Simulation summary

Q: What does HSE06 give for hydrogen interstitial in low-density a-InGaZnO4 with a density of 5.24 g cm⁻³ (mean over 5 sampled sites with 2 Zn nearby) (remark: a learned potential made the glass; not checked against measurements; in r2SCAN it would probably ionise first at some sites)?
A: The lowest single-hop barrier (charge -1, H moves among the metals) is 0.70 eV.